Simulation summary

Compound & Space group & Functional & Largest spin moment on one atom [μB] \\
\hline
hexagonal BiSe$_{4}$V & P$\bar{6}$m2, no. 187 & hybrid DFT (HSE06) & 1.379 \\